| Compound | Case | Method | Remark | Lowest-formation-energy charge state across the whole amorphous In2O3 band gap [e] |
|---|---|---|---|---|
| near-interfacial V_O in an amorphous HfO2/In2O3 bilayer, both layers amorphous | 1.3 Å deep in a-In2O3, measured from interface 1 | r2SCAN | one site in one model; shallow levels aren't counted; a nearby site is lower; a lower state of another sort isn't counted; a lower structure may be missing | 2 |